Computed values

With r²SCAN, we obtain for a (101) slab of Ga4 V2 Zr1 (I4/mmm) (12.0 Å thick layer) a surface formation energy of 1.62 J/m^2.
Calculations on a (110) slab of Co1 Cu1 Ni1 (P4mm) (6.9 Å thick layer) with optB88-vdW (remark: doubtful: it includes the strain energy of another functional's geometry) yield a surface formation energy of 2.51 J/m^2.
With LDA, we obtain for a (110) slab of Fe1 Ga1 Ir1 Ti1 (F$\bar{4}$3m) (10.5 Å thick layer) (remark: doubtful: it includes the strain energy of another functional's geometry) a surface formation energy of 2.90 J/m^2.
With PET-OMAD-S (machine-learned potential), we obtain for a (110) slab of Au4 Mg1 Ti1 (P4/mmm) (9.6 Å thick layer) a surface formation energy of 1.11 J/m^2.